DFT results

Compound & Symmetry & Functional & V/N [Å³ per atom] \\
\hline
AuOs₃Hf₄ & Im3̄m & r2SCAN meta-GGA & 17.6 \\
V₄NaO₈ & P4₁ & r2SCAN+U & 11.2 \\
WZrO₅ & P2₁/c & r2SCAN meta-GGA & 12.9 \\
ScNi₃Ca₄Na₂O₁₂ & C2 & r2SCAN meta-GGA & 11.3 \\
In₃Ni₂Sc₄Si & Amm2 & r2SCAN meta-GGA & 19.2 \\
BeZnSrN₂ & Fmmm & r2SCAN meta-GGA & 13.8 \\
TaMgLaCaO₆ & R3 & r2SCAN meta-GGA & 12.4 \\
Sc₂SbS₅ & C2 & r2SCAN+rVV10 & 23.1 \\